First-principles data

1. LaNiO2 (P4/mmm), -3% biaxial strain in the (100) plane: r2SCAN (remark: doubtful) strain energy per atom 24.35 meV atom⁻¹, ⟨σ$_{∥}$⟩ (tension positive) -10.60 GPa